DFT results

When monoclinic PdPt<sub>5</sub> in C2/m is calculated with r2SCAN, the ρ is 19.69 g cm⁻³, the mean nearest-neighbour distance is 2.766 angstrom, the unit cell dimension a is 12.12 angstrom, the b lattice parameter is 2.776 angstrom, the unit cell dimension c is 5.569 angstrom and the conventional unit cell angle β is 103.1 °.
We ran HSE06 on monoclinic Rb<sub>2</sub>Ra<sub>2</sub>S<sub>2</sub>O in Cm and found that its ρ is 4.291 g cm⁻³, its mean nearest-neighbour distance is 2.938 angstrom, its unit cell dimension a is 15.49 angstrom, its b lattice parameter is 4.448 angstrom, its unit cell dimension c is 8.040 angstrom and its conventional unit cell angle β is 100.8 °.
When rhombohedral In<sub>3</sub>Sn<sub>2</sub>PbSb<sub>3</sub> in R3 is calculated with r2SCAN, the ρ is 7.144 g cm⁻³, the mean nearest-neighbour distance is 3.016 angstrom, the unit cell dimension a is 7.503 angstrom, the unit cell dimension c is 16.51 angstrom, the Sn–neighbour distance averaged over the 6 closest atoms is 3.093 angstrom and the Pb–neighbour distance averaged over the 6 closest atoms is 3.185 angstrom.
When tetragonal NiCuIn<sub>4</sub> in P4/mmm is calculated with r2SCAN, the ρ is 8.020 g cm⁻³, the mean nearest-neighbour distance is 2.678 angstrom, the unit cell dimension a is 4.389 angstrom, the unit cell dimension c is 6.249 angstrom and the ⟨d<sub>NN</sub>⟩ (Cu site, 8-fold coordination) is 2.718 angstrom.
We ran r2SCAN on orthorhombic Na<sub>3</sub>Li<sub>3</sub>H<sub>4</sub>At<sub>2</sub> in C222 and found that its ρ is 3.999 g cm⁻³, its mean nearest-neighbour distance is 2.276 angstrom, its unit cell dimension a is 6.218 angstrom, its b lattice parameter is 11.01 angstrom, its unit cell dimension c is 6.233 angstrom and its Na–neighbour distance averaged over the 2 closest atoms is 2.392 angstrom.
We ran r2SCAN+D3(BJ) on tetragonal CuAlSe<sub>2</sub> in P4<sub>2</sub>/m and found that its ρ is 4.151 g cm⁻³, its mean nearest-neighbour distance is 2.300 angstrom, its unit cell dimension a is 5.716 angstrom, its unit cell dimension c is 6.085 angstrom and its closest interatomic contact involving copper is 2.260 angstrom. As measured, CuAlSe2 (chalcopyrite, I-42d) has a density of 4.69 g/cm³ (298 K).
When L12 Au<sub>3</sub>Cu (+1% (110) biaxial strain) is calculated with r2SCAN, the ρ is 16.73 g cm⁻³, the mean nearest-neighbour distance is 2.799 angstrom, the shortest center-to-vertex distance in the Au coordination polyhedron is 2.799 angstrom, the longest Au bond length in the first coordination shell is 2.865 angstrom and the lattice strain Δd/d<sub>0</sub> of the (110) planes is -1.317 %.
We ran HSE06 on orthorhombic AlBAs<sub>2</sub> in Pmn2<sub>1</sub> and found that its ρ is 4.358 g cm⁻³, its mean nearest-neighbour distance is 2.170 angstrom, its unit cell dimension a is 3.630 angstrom, its b lattice parameter is 6.580 angstrom, its unit cell dimension c is 5.987 angstrom and its average nearest-neighbor distance for arsenic atoms is 2.113 angstrom.
We ran r2SCAN on trigonal Hf<sub>3</sub>V<sub>3</sub>C<sub>2</sub>N<sub>4</sub> in P3m1 and found that its ρ is 10.26 g cm⁻³, its mean nearest-neighbour distance is 2.149 angstrom, its unit cell dimension a is 3.108 angstrom, its unit cell dimension c is 14.87 angstrom and its ⟨d<sub>NN</sub>⟩ (Hf site, 6-fold coordination) is 2.229 angstrom.
When monoclinic CaBiS<sub>3</sub> in C2/m is calculated with r2SCAN, the ρ is 4.190 g cm⁻³, the mean nearest-neighbour distance is 2.554 angstrom, the unit cell dimension a is 14.20 angstrom, the b lattice parameter is 5.365 angstrom, the unit cell dimension c is 8.077 angstrom and the conventional unit cell angle β is 117.2 °.
When Sr4ZrPb3O12 in P-1 is calculated with r2SCAN, the ρ is 7.191 g cm⁻³, the mean nearest-neighbour distance is 2.208 angstrom, the unit cell dimension a is 5.850 angstrom, the b lattice parameter is 5.957 angstrom, the unit cell dimension c is 8.317 angstrom and the Zr–neighbour distance averaged over the 6 closest atoms is 2.103 angstrom.
We ran r2SCAN on CdTe in R3m and found that its ρ is 5.648 g cm⁻³, its mean nearest-neighbour distance is 2.840 angstrom, its unit cell dimension a is 4.634 angstrom, its unit cell dimension c is 56.92 angstrom and its ⟨d<sub>NN</sub>⟩ (Te site, 4-fold coordination) is 2.840 angstrom. When CdTe (F-43m) is measured, the density is 5.86 g/cm³ (300 K).
When SrCaLa2Cu in P4/mmm is calculated with r2SCAN, the ρ is 3.997 g cm⁻³, the mean nearest-neighbour distance is 3.130 angstrom, the unit cell dimension a is 5.760 angstrom, the unit cell dimension c is 5.874 angstrom and the ⟨d<sub>NN</sub>⟩ (Cu site, 6-fold coordination) is 2.899 angstrom.
We ran r2SCAN+rVV10 on orthorhombic Ni<sub>2</sub>S in Cmcm and found that its ρ is 5.890 g cm⁻³, its mean nearest-neighbour distance is 2.152 angstrom, its unit cell dimension a is 3.492 angstrom, its b lattice parameter is 13.55 angstrom, its unit cell dimension c is 3.561 angstrom and its ⟨d<sub>NN</sub>⟩ (S site, 4-fold coordination) is 2.156 angstrom.
We ran r2SCAN on tetragonal Mg<sub>3</sub>Cu<sub>4</sub>Al in P4/mmm and found that its ρ is 5.056 g cm⁻³, its mean nearest-neighbour distance is 2.634 angstrom, its unit cell dimension a is 3.030 angstrom, its unit cell dimension c is 12.66 angstrom and its d<sub>avg</sub> (Cu site to first-shell neighbours) is 2.767 angstrom.
When monoclinic MgZnSn<sub>2</sub>Se<sub>3</sub>Te in Cm is calculated with PBEsol, the ρ is 5.404 g cm⁻³, the mean nearest-neighbour distance is 2.616 angstrom, the unit cell dimension a is 14.83 angstrom, the b lattice parameter is 4.128 angstrom, the unit cell dimension c is 7.119 angstrom and the conventional unit cell angle β is 102.8 °.